Simulation summary

HgPdS2 (P21/c) | HSE06 with spin-orbit coupling | Eg,dir − Eg (HSE06+SOC) 0.37 eV | HSE06 band gap reduction due to spin-orbit coupling 0.00 eV
InSeI (indium selenoiodide) (P3m1, no. 156) | HSE06 with spin-orbit coupling | Eg,dir − Eg (HSE06+SOC) 0.00 eV | HSE06 band gap reduction due to spin-orbit coupling 0.35 eV